Calculations on a (001) slab of NaLiZnSe2 in C2/m (7.9 Å thick film) with HISS yield an ionization energy of 5.38 eV.
Calculations on AgAu3Sn4Sb4 in P-43m with HISS yield a transverse speed of sound in a polycrystal of 0.632 km/s and an elastic Debye temperature of 72.57 K.
With WC, we obtain for a (11-20) slab of LaPbSbO6 in P312 (8.2 Å thick film) an electron affinity of 5.08 eV.
Calculations on a (100) slab of CoIn2 in Fddd (6.4 Å thick film) with HSE06 hybrid DFT yield a largest spin moment on one atom of 1.895 μB.
Calculations on a (110) slab of Ti2TaSn in P4/mmm (4.8 Å thick film) with GGA-PBEsol yield a density of states within about 0.2 eV of the Fermi level of 1.595 states/eV per atom.
Calculations on Cs2K4I5Br in Amm2 with r2SCAN meta-GGA yield a mean distance from I to its 6 nearest neighbours of 3.672 Å.
Calculations on Zr10Mo10BC14 in P1 with HSE06 hybrid DFT yield a density of states within about 0.4 eV of the Fermi level of 0.374 states/eV per atom.
With MACE-MPA-0 (machine-learned potential), we obtain for a (11-20) slab of lutetium oxyselenide in P63/mmc (3.7 Å thick film) a surface energy of 1.12 J/m².
With HSE06 hybrid DFT, we obtain for a (10-10) slab of Sc3CoIn3Ge2 in P-62m (18.2 Å thick film) (remark: doubtful: it includes the strain energy of another functional's geometry) a surface energy of 0.99 J/m².
Calculations on the (11-20) surface of HgSbP in P3m1 (3.8 Å film) with GGA-PBEsol yield a mean distance to the nearest neighbour of 2.510 Å, a distance between the film's outermost nuclei of 2.237 Å and a shortest distance between two atoms of 2.480 Å.
Calculations on a (010) slab of CuHgO2 in C2/m (7.5 Å thick film) with GGA-PBEsol yield a mean distance to the nearest neighbour of 1.910 Å, a distance between the film's outermost nuclei of 5.649 Å and a shortest distance between two atoms of 1.841 Å.
With GGA-PBEsol, we obtain for In2Ga2As3Sb in Cm a formation energy of -0.15 eV per atom.
Calculations on a neutral missing Rh atom (V_{Rh}) (site 1 of 2) in LaSc5Rh4 in P4/mmm (40-atom cell, μi = μi(pure element)) with r2SCAN meta-GGA yield a formation energy of 2.60 eV.
With SevenNet-l3i5+D3(BJ) (machine-learned potential), we obtain for La2LuScO6 in P3m1 a volume of 14.1 Å³ per atom.
Calculations on a (100) slab of HfMoN in P4/nmm (9.5 Å thick film) with GGA-PBEsol yield a surface energy of 3.25 J/m².
Calculations on InCrBF6 in P1 with GGA-PBEsol yield a largest spin moment on one atom of 3.066 μB.